Formula	Space group	Functional	Result
Ba$_2$SrLa$_4$O$_9$	R3	MACE-MPA-0 (machine-learned potential)	bulk modulus B 86 GPa
LaCoGe$_3$	I4mm	r2SCAN+rVV10	DOS within ~0.2 eV of E$_F$ 0.351 states/eV per atom